ordered Cd0.75Zn0.25S0.5Se0.5 (space group Pm), uniaxially strained by +1.5% along [010] / HSE06@PBE / theoretical E_g 1.45 eV
Ti2HfCN2 (space group I4/mmm) / PBEsol / unit-cell parameter a 3.103 Å / lattice parameter c 12.91 Å / D_calc 8.397 g/cm3 / mean nearest-neighbour (NN) spacing 2.107 Å
quartz (silicon dioxide) (space group P3_221) / PBE+D3(BJ) / theoretical E_g 5.82 eV; vs experiment: band gap = 8.9 eV (α-quartz)
RhO2, sheet, +1% biaxial strain in its plane / PBEsol / average DOS within approximately ±0.2 eV of the Fermi level 0.952 states/eV per atom / energy difference ΔE with respect to the unstrained lattice 2.880 meV/atom / average in-plane stress σ_2D (+ tensile, − compressive) 1.842 N/m
TiGeSi4N8 (space group F-43m) / revPBE (remark: doubtful) / effective mass of electrons 2.02 m₀
BaGeO3 (space group P63mc) / rigid-ion Morse (force field) (remark: doubtful) / mean atomic volume 14.7 Å³/atom
Mn2NiMgAl4 (space group Pmmm) / PBE / net magnetic moment μ 0.56 μ_B/atom
VZn2Al (space group P4/mmm), (100) biaxial strain, ε = -3% / LDA / mean atomic volume 12.6 Å³/atom
carborundum (SiC) (space group P6_3/mmc) / PBEsol / average DOS within approximately ±0.2 eV of the Fermi level 0.114 states/eV per atom / total energy with respect to the P63mc structure 707.9 meV/atom
ordered W0.75Mo0.25S2 (space group Imm2), (010) biaxial strain, ε = -2% / GFN1-xTB (tight binding) / mean atomic volume 16.6 Å³/atom
rock-salt KCl (space group Fm-3m) / r2SCAN / unit-cell parameter a 6.290 Å / D_calc 1.990 g/cm3 / mean nearest-neighbour (NN) spacing 3.145 Å; vs experiment: a = 6.28 Å (298 K, x-ray diffraction), density = 1.98 g/cm³ (cubic, 298 K)
GdMoRe3Si2 (space group Pnnm) / PBE+U / mean atomic volume 17.0 Å³/atom
tetragonal potassium hexachlorostannate(IV) (space group P4/mnc), uniaxially strained by +1.5% along [001] / PBE / energy difference ΔE with respect to the unstrained lattice 0.177 meV/atom / uniaxial stress σ (positive in tension) 0.173 GPa
SrHgPBr (space group Pmm2), -2% uniaxial strain along [010] / HSE06@PBE / theoretical minimum direct energy gap 1.625 eV
HfZrSe3Te, sheet / rSCAN / work function Φ 5.06 eV
ZrW3C4 (space group R-3m) / r2SCAN / elastic stiffness c33 535.5 GPa / elastic stiffness c44 238.5 GPa / Poisson's ratio (Voigt–Reuss–Hill average) 0.268 / longitudinal wave velocity of the polycrystalline aggregate 6.700 km s⁻¹ / speed of sound (shear waves, polycrystal) 3.772 km s⁻¹ / Debye temperature from elastic constants 563.1 K